Task: estimate the r²SCAN with half a core hole result for an O atom (neighbours Ga at 1.88 Å (which has 5 O), In at 2.10 Å (5 O), In at 2.18 Å (6 O)) in amorphous In-Ga-Zn oxide (In:Ga:Zn = 1:3:2) (defect-free, quenched sample 3, 1 eV broadening, energy scale calibrated to ZnO's measured peak) (remark: not checked against measurements; a learned potential made the glass).
Answer: peak cross-section of the O K-edge absorption (1st of 4 peaks) 0.94 Mb, peak cross-section of the O K-edge absorption (2nd of 4 peaks) 0.88 Mb, peak cross-section of the O K-edge absorption (3rd of 4 peaks) 0.85 Mb and peak cross-section of the O K-edge absorption (4th of 4 peaks) 1.03 Mb

Q: What does r²SCAN+rVV10 give for t-HfO2:Sc (P42/nmc) with 6.25% Sc on the cation sublattice and 1.56% charge-compensating V_O on the O sublattice (epitaxially strained to the (001) plane of the polar phase at -2% biaxial strain, in its own lowest-energy orientation, single Hf30Sc2O63 SQS)?
A: The density is 10.460 g/cm³ and the effective polar phonon frequency is 209 cm-1.

Q: What does r2SCAN give for a Zn atom (neighbours O at 1.87, 1.93 and 2.12 Å; nearest metal In at 2.90 Å; 2.32 Å from the defect) at an O vacancy holding one H (charge 0; as H on metal; the missing O was bonded to 2 In and 2 Zn; nearest metals In at 2.0 Å, Zn at 2.1 Å, In at 2.2 Å, Zn at 2.3 Å and Zn at 3.0 Å) in amorphous In-Zn oxide (In:Zn = 1:1) (remark: not checked against measurements; a learned potential made the glass; it may ionize in a larger cell; the isotropic part lacks core polarization; this form is never the stable one in HSE06)?
A: The isotropic ⁶⁷Zn hyperfine coupling is 113 MHz, the principal ⁶⁷Zn hyperfine value (smallest in size) is 102 MHz, the principal ⁶⁷Zn hyperfine value (middle in size) is 108 MHz and the principal ⁶⁷Zn hyperfine value (largest in size) is 128 MHz.

Q: What does r²SCAN+rVV10 give for dicobalt hexacarbonyl tert-butylacetylene adsorbed on amorphous Al2O3 with 7.2 OH per nm² (coverage 0.45 per nm², intact) (remark: one small patch, and a learned potential made the glass; the surface is metastable, as it has a lower form)?
A: The deformation energy of the surface is 0.06 eV, the deformation energy of the adsorbate is 0.08 eV, the interaction energy of the deformed adsorbate and surface is -1.27 eV and the nonlocal dispersion term of the adsorption energy is -0.76 eV.

Task: estimate the r²SCAN+rVV10 result for the 180° domain wall on (31-40) in wurtzite ZnS (an IDB* with a kink every 3½ cells, whose step moves those kinks) (remark: not checked against measurements).
Answer: wall energy 191.1 mJ/m², barrier for the whole wall to move one step 64.6 mJ/m², field that removes the barrier for the whole wall to move at 0 K 22 MV/cm and change in polarization across the wall 128.5 μC/cm²

Q: What does rev-vdW-DF2 give for substitutional Nb at a top-layer Si site of the Si-terminated CoSi2(111) surface (structural relaxation displaces niobium from the site)?
A: The height of Nb above the clean surface's top atoms is -2.01 Å, the displacement of Nb from the lattice site is 2.01 Å, the distance from Nb to the nearest Si is 2.49 Å, the distance from Nb to the nearest Co is 2.58 Å, the Bader charge of Nb is 0.91 e and the largest displacement of a host atom is 0.36 Å.

Q: What does RPBE ΔSCF on r²SCAN+rVV10 geometries give for a Si atom (bonded to C and 3 Cl) of intact adsorbed Si(nPr)Cl3 on Ru(0001), with a quarter layer of O in hcp hollows (2×2) (coverage 0.99 per nm²) (remark: its lab check passed, but had no case like this; at best metastable, as a reacted form is lower)?
A: The core-level Si 2p3/2 binding energy (from the Fermi level, calibrated to one measured line) is 102.58 eV.

Task: estimate the B3LYP-D4/C-PCM result for the aqueous cleavage of the Si-O bond of Si(CH=CH2)(OH)2-OSiH3 (a cluster model of a low-k film or a silane's monolayer) by water (pure water, 3 explicit water molecules added, via the associative pathway) (remark: this method missed its lab check).
Answer: Gibbs energy rise at 25 °C (between the two points that set ωB97M-V's barrier) 105.9 kJ/mol

Task: estimate the HSE06 on r²SCAN geometries result for an O atom (bonded to 1 In, 1 Ga and 1 Zn; to 2 In, 1 Ga and 1 Zn without the defect; 3.10 Å from the defect) at an O vacancy (charge +2; the missing O was bonded to 1 In, 1 Ga and 1 Zn; nearest metals Zn at 2.1 Å, In at 2.5 Å, Ga at 3.0 Å, Ga at 3.1 Å and Ga at 3.5 Å) in amorphous InGaZnO4 (cooled at 270 K/ps) (remark: such values missed their lab check; a learned potential made the glass).
Answer: quadrupole coupling C_Q of ¹⁷O 6.07 MHz

Q: What does r²SCAN on HSE06 geometries give for a silicon-site vacancy in zinc blende Si0.5Ge0.5 [F-43m] (ordered alloy, charge state -3, S = 1/2, approximately C_2v symmetry)?
A: The net spin on all the Ge atoms is 0.59 electrons and the net spin on all the Si atoms is 0.41 electrons.

Q: What does HSE06 ΔSCF on r²SCAN+rVV10 geometries give for an N atom (bonded to 2 C and Ta; N-C 1.45 Å, N-Ta 1.98 Å) of gaseous pentakis(dimethylamido)tantalum (Ta(NMe2)5) (isolated, in vacuum) (remark: its lab check passed, but lacked some of these elements)?
A: The core-level N 1s binding energy (from the vacuum level, calibrated to one measured line) is 403.38 eV and the core-level N 1s binding-energy shift (relative to N bonded to 3 H in gaseous NH3) is -2.14 eV.

Task: estimate the RPBE//r²SCAN+rVV10 result for the removal of one surface atom as SiF(g) on Si(100)-(2×1), with one H on each dimer atom, after replacing 6.8 H per nm² by F (1.18 nm² cell) (remark: not checked against measurements; an upper bound).
Answer: removal energy (at the easiest site found, with any ligands taken from the surface) 5.13 eV

Task: estimate the r²SCAN+rVV10 result for a single Pd adatom on W(110) (remark: this method missed its lab check on metal adatoms).
Answer: adsorption energy from the free atom (negative if bound) -5.093 eV

Task: estimate the PBEsol result for the (-121) twin boundary in monoclinic HfO2 (remark: from thin grains and few k-points, so it can be tenths of an eV off; the two grains' band edges are offset, which narrows the gap).
Answer: highest occupied level relative to the bulk valence band maximum -0.05 eV and lowest empty level relative to the bulk conduction band minimum -0.14 eV

Task: estimate the r²SCAN+rVV10 result for the reaction CH3* → CH3(g) (desorption of a radical) at a surface Ga atom on otherwise bare GaAs(110) (with a bare neighbouring As atom, 1.35 nm² surface cell) (remark: not checked against measurements).
Answer: desorption energy 1.35 eV

Task: estimate the r²SCAN+rVV10//rev-vdW-DF2 result for Al(CH2CHCH2)(CH3) adsorbed on the Al/Rh-terminated RhAl(110) surface (remark: the same calculation in rev-vdW-DF2 missed its lab check).
Answer: formation energy (against Al(s), CH4(g) and H2(g)) 1.88 eV